Computed values

w-aluminium nitride by PBE+D3(BJ) -> elastic constant C33 360.4 GPa, elastic constant C44 113.6 GPa, Poisson's ratio (Hill average) 0.248, Vickers hardness (empirical estimate) 18.46 GPa, longitudinal speed of sound in a polycrystal 10.57 km/s, transverse speed of sound in a polycrystal 6.119 km/s; vs expt.: C33 = 389 GPa, C44 = 120 GPa (wurtzite, 300 K), Poisson's ratio = 0.25 (ceramic, 298 K), Vickers hardness = 12 GPa (ceramic, hot-pressed), longitudinal speed of sound = 10400 m/s (single crystal, thickness extensional mode), transverse speed of sound = 6333 m/s, or 6.333 km/s (wurtzite)
tetragonal CdTe2Zn [P-4m2] by DFT (r2SCAN) -> elastic constant C33 62.58 GPa, elastic constant C44 25.56 GPa, Poisson's ratio (Hill average) 0.314, longitudinal speed of sound in a polycrystal 3.509 km/s, transverse speed of sound in a polycrystal 1.826 km/s, elastic Debye temperature 192.5 K
hexagonal NbP (niobium monophosphide) [P-6m2] by DFT-PBE -> elastic constant C33 387.7 GPa, elastic constant C44 182.2 GPa
trigonal Cu2InO4Sc [P-3m1] by PBE+U+D3(BJ)-ATM -> elastic constant C33 336.7 GPa, elastic constant C44 14.68 GPa, Poisson's ratio (Hill average) 0.366, longitudinal speed of sound in a polycrystal 5.776 km/s, transverse speed of sound in a polycrystal 2.652 km/s, elastic Debye temperature 374.5 K